First-principles data

3C-SiC, Si-site vacancy, 3C polytype, charge -1, spin 3/2, about Td symmetry, nucleus: C with 3 Si at 1.83 Å, with the most spin, mean of 4 alike | DD-PBE0 on HSE06 geometries | isotropic ¹³C hyperfine coupling a 43.2 MHz | axial ¹³C hyperfine coupling b (A∥ = a + 2b) 17.1 MHz | net spin on the atom (in its Voronoi cell) 0.589 electrons